Calculated properties

According to r2SCAN, Sc3Sn4 in Cmcm has a CIE 1976 lightness of 76, a CIELAB a* of 0.00, a b* coordinate in CIELAB colour space of -1 and a C* of 1. According to r²SCAN+U+rVV10, Br1 Cl4 K1 V1 in C2/m has an effective hole mass parallel to b of 2.4 mₑ, a hole effective mass along a direction 3° from [10−1] of 5.4 mₑ and a hole effective mass along a direction 15° from [101] of 27 mₑ. According to r2SCAN, Cu3 La1 Zn2 in Cmmm has an electric field gradient V_zz at La of 5.47 ×10²¹ V/m², an EFG asymmetry parameter η at the La site of 0.24, an abs(C_Q) for La of 27.3 MHz, a maximum lanthanum nuclear quadrupole resonance (NQR) frequency of 5.81 MHz, an electric field gradient V_zz at Zn of 2.92 ×10²¹ V/m² and an EFG asymmetry parameter η at the Zn site of 0.74. According to r2SCAN, Nb2RuTe4 in C2/m has a shear modulus of elasticity of 48.7 GPa, an E-modulus of 124 GPa, a Poisson's ratio ν of 0.27, a theoretical density of 8.18 g/cc, a K of 87.8 GPa and a universal anisotropy index (5G_V/G_R + K_V/K_R − 6) of 0.77.